Th2CN (R-3m, no. 166) by PBEsol -> ω_log (with SOC) 26.7 meV, defect-free London length λL with spin-orbit effects included 57 nm, ξ0 (clean limit, with SOC) 22 nm, superconducting gap variation over the Fermi surface with SOC 12 %, λ × mean-squared phonon energy with spin-orbit interaction 911 meV²